Computed values

* K₂PbPBr in Cmmm, #65: PBE+D3 (remark: doubtful: the k-mesh, or the interpolation on it, may be too coarse) highest zone-centre vibration of the computed cell 246.7 cm⁻¹
* Sn<sub>2</sub>Ge<sub>7</sub>Si<sub>3</sub> in P3m1, no. 156, indium replacing tin (next to 4 Ge), 25% In: DFT-LDA (remark: doubtful) net spin moment of the cell 0.067 μB, largest spin moment on one atom 0.012 μB